Computed values

| Compound | Space group | Method | Remark | Energy of mixing from TlHF2 and InHF2 in the R-3m structure [meV/atom] |
|---|---|---|---|---|
| TlIn$_{2}$H$_{3}$F$_{6}$ | C2/m | HISS | doubtful: it includes the strain energy of another functional's geometry | -0.092 |